DFT results

Task: estimate the r2SCAN meta-GGA result for tetragonal Ti$_{5}$In$_{4}$Ga (P4/mmm).
Answer: minimum titanium–gallium bond distance d$_{min}$ 2.77 Å, In–In nearest-neighbor distance 2.94 Å and Ti–Ti nearest-neighbor distance 2.94 Å

Q: What does r2SCAN meta-GGA give for monoclinic Ir$_{3}$Zn$_{8}$ (C2/m)?
A: The minimum iridium–zinc bond distance d$_{min}$ is 2.56 Å and the Zn–Zn nearest-neighbor distance is 2.60 Å.